silicon (100) surface, 2×1 dimer reconstruction, with one hydrogen atom on each dimer atom, reaction Si-H* + SiH3(NSi2H6) → Si-NSi2H6* + SiH4, 1.18 nm² cell | optB88-vdW//r2SCAN+rVV10 (remark: r2SCAN+rVV10 missed its lab check on barriers; the saddle covers only part of the step) | E_TS − E_IS, with the adsorbed state as initial state (IS) 1.69 eV | E_TS relative to the separated reactants 1.11 eV